Calculated properties

* vertically stacked bilayer of PtSSe over SnS2 (PtSSe ordered S-Pt-Se from below) at the midway point between AbC AcB and AbC BaC stacking, atomic planes listed from the bottom, A/B/C for anions, layers strained to share one in-plane unit cell: rev-vdW-DF2 (remark: not checked against measurements; sensitive to the choice of valence shells) relative energy ΔE (reference: AbC AcB stacking) 16.76 meV per unit cell, interlayer separation measured between the facing planes of atoms 2.986 Å
* In-Ga-O in the amorphous phase (In:Ga at. ratio 3:1), Ga atom (with a share of the trapped electrons; neighbours O at 1.90, 1.91 and 1.98 Å; nearest metal Ga at 2.70 Å; 3.89 Å from the defect) at interstitial H (charge -1; as a hydroxyl; nearest metals In at 2.6 Å, In at 2.6 Å, In at 2.7 Å, In at 2.7 Å and In at 3.1 Å): r2SCAN (remark: such values missed their lab check; a learned potential made the glass; metals trap two of the electrons, and in HSE06 such forms are almost never as stable as charge +1; includes a lasting rearrangement of the glass) nuclear quadrupole coupling constant C_Q of ⁷¹Ga -20.5 MHz, asymmetry parameter η of the electric field gradient tensor 0.35
* In-Ga-O in the amorphous phase (In:Ga at. ratio 1:1), Ga atom (bonded to 4 O; to 5 O without the defect; 2.83 Å from the defect) at an O vacancy holding one H (charge +1; as H on metal; the missing O was bonded to 1 In and 2 Ga; nearest metals Ga at 1.6 Å, In at 2.2 Å, Ga at 2.8 Å, In at 3.4 Å and Ga at 3.6 Å): r2SCAN (remark: such values missed their lab check; a learned potential made the glass; includes a lasting rearrangement of the glass) nuclear quadrupole coupling constant C_Q of ⁷¹Ga 11.2 MHz, asymmetry parameter η of the electric field gradient tensor 0.49
* gaseous Se(vinyl)Cl, name: chloro(vinyl)selenium: binary-encounter-Bethe (BEB) theory on G0W0 levels//ωB97X-D3(BJ) (remark: not checked against measurements) total electron-impact ionization cross section at 70 eV 12.9 Å², total electron-impact ionization cross section at 100 eV 12.3 Å², total electron-impact ionization cross section at 200 eV 9.34 Å², total electron-impact ionization cross section at 500 eV 5.30 Å², total electron-impact ionization cross section at 1000 eV 3.17 Å²
* β-ZrF4(100) plus one ZrF4 formula unit, ligand transfer F* + AlCl(CH3)2 → Cl* + AlF(CH3)2, which hands Cl to the added Zr atom (originally bonded to 6 F; already with 2 Cl in place of as many F), 1.54 nm² supercell: r2SCAN+rVV10 zero-point energy contribution to the activation energy from the adsorbed state -0.01 eV, ZPE(TS) − ZPE(separated reactants) 0.05 eV, zero-point energy change upon adsorption prior to reaction 0.05 eV, zero-point contribution to the reaction energy with reactants and products both at infinite separation -0.01 eV
* PdSi (palladium monosilicide) (Pnma), MnP-type, b < a < c, uniaxial tension along [100], all other stress components relaxed: r2SCAN minimum acoustic wave modulus ρv_min² (10% strain in tension) 18.9 GPa, minimum acoustic wave modulus ρv_min² (12.5% strain in tension) 18.7 GPa
* Rh atom dissolved interstitially in amorphous Zr2Al2O7, charge state q = +1, electron chemical potential at midgap, average over the cells' most stable sites: r2SCAN+rVV10 on r2SCAN geometries (remark: not checked against measurements; a learned potential made the glass) dissolution energy relative to bulk Rh 1.94 eV, formation energy with μ_Rh set to the energy of an isolated Rh atom -3.85 eV
* Al8SbAs7 (F-43m), interstitial Mn, an ordered alloy: r2SCAN Q_Bader(Mn), q = +2 0.84 e, Q_Bader(Mn), q = +1 0.65 e, Q_Bader(Mn), q = 0 0.36 e
* the reaction cyclo[C(CH3)(SiI3)CHCHCHCH]* → (MeCp)* + SiI3* on Si-terminated HfSi(210) (axes b < c < a): rev-vdW-DF2 (remark: it probably has a faster way to split; further bonds break past the saddle) C-Si bond length in the transition state (breaking bond) 2.78 Å, transition-state imaginary-mode wavenumber with immobile slab atoms, sign dropped 158 cm^-1, net QTAIM charge on the adsorbate in the transition state -1.24 e, zero-point vibrational energy correction to the forward reaction barrier -0.04 eV
* A-type lanthanum oxide, Au-for-La substitution: HSE06 minimum Au–O interatomic distance in charge state +4 2.04 Å, displacement of Au from the lattice site in charge state +4 0.21 Å, minimum Au–O interatomic distance in charge state +3 1.98 Å, displacement of Au from the lattice site in charge state +3 1.11 Å, minimum Au–O interatomic distance in charge state +2 1.98 Å, displacement of Au from the lattice site in charge state +2 1.09 Å
* ZrO2 (P42/nmc), cleavage on the (101) plane, tetragonal structure, cut between atomic planes 1.17 Å apart, with O outermost on both sides, reconstructed in a cell of 3.60 × 12.70 Å: HSE06 on r2SCAN geometries (remark: not checked against measurements) Griffith work of fracture after relaxation (both fracture surfaces together, lowest-energy structure identified by r2SCAN) 2.30 J m-2
* layered hexagonal Al0.67Sc0.33N co-doped with 8.33 cat% Ca and 8.33 cat% Hf, held flat, stress-free, Al24Sc16Hf4Ca4N48 SQS supercell, one configuration: r2SCAN+rVV10 mean atomic charge of Al from Bader analysis 2.50 e, mean atomic charge of Sc from Bader analysis 1.88 e, mean atomic charge of Hf from Bader analysis 2.34 e, mean atomic charge of Ca from Bader analysis 1.40 e, mean atomic charge of N from Bader analysis -2.19 e
* Hf (P63/mmc), La on Hf's site: optB86b-vdW on r2SCAN geometries (remark: not checked against measurements) dissolution energy of La, referenced to bulk La 1.02 eV
* a-In–Ga–Zn–O with cation ratio In:Ga:Zn = 1:3:2, Ga atom (neighbours O at 1.89, 1.90, 1.92, 2.04 and 2.08 Å; nearest metal Ga at 2.88 Å; 5.21 Å from the defect) at an O vacancy holding one H (charge 0; as H on metal; the missing O was bonded to 1 In and 2 Ga; nearest metals Ga at 1.7 Å, In at 2.2 Å, Ga at 2.8 Å, Ga at 2.8 Å and Ga at 3.3 Å): HSE06 on r2SCAN geometries (remark: a learned potential made the glass; this form is never the stable one in HSE06) s-orbital spin population in the atom's PAW sphere 0.004 electrons, l = 1 projected spin population in the atom's PAW augmentation sphere 0.007 electrons, d-orbital spin population in the atom's PAW sphere 0.006 electrons
* *HCHO → *CH2 + *O on Ni2Al3(10-11) (Al-terminated): rev-vdW-DF2 (remark: this method missed its lab check) energy barrier for the surface reaction from the adsorbed initial state 0.85 eV, transition-state energy referenced to the vapor-phase reactant -1.76 eV
* reaction SiH3N(CH3)2* → N(CH3)2* + SiH3* on Si-terminated IrSi(011) (axes b < a < c) precovered with 3.8 N(CH3)2 per nm², supercell area of 1.57 nm²: harmonic transition-state theory on rev-vdW-DF2 (remark: this method missed its lab check on clean surfaces' barriers; the layer rearranges into a higher form than its reference, and a lower one may exist; it may split as it lands; only an estimate, as no saddle converged; may be too fast, as any rise to the separated fragments isn't counted) log₁₀ of the forward rate constant k_f (s⁻¹) at 200 °C 10.1, log₁₀ of the forward rate constant k_f (s⁻¹) at 300 °C 10.5, log₁₀ of the forward rate constant k_f (s⁻¹) at 400 °C 10.8